First-principles data

lanthanum copper arsenide LaCuAs₂ (space group R-3m, no. 166)
functional: r2SCAN
remark: without LO-TO splitting
top optical phonon: 145 cm-1

Ga2SnSiSe2 (space group R3m)
functional: r2SCAN+rVV10
remark: without LO-TO splitting
top optical phonon: 403 cm-1

intermetallic ScHfIrCu (space group F-43m, no. 216)
functional: mBEEF
density of states within about 0.2 eV of the Fermi level: 0.625 states/eV per atom
mean Fermi velocity: 4.273 10⁵ m/s

ordered In₀.₅Ga₀.₅As₀.₅Sb₀.₅ (space group I2₁2₁2₁, no. 24)
functional: PBEsol
remark: without LO-TO splitting
top optical phonon: 232 cm-1